Within DD-PBE0, interstitial H at the (011) twin boundary in monoclinic HfO2 (charge -1, one solute atom per 1.13 nm²) (remark: not checked against measurements; no finite-size charge correction; the two grains differ in potential) is found to have an E_seg at the most stable site, relative to a bulk HfO₂ interstitial site (negative = bound) of -0.79 eV.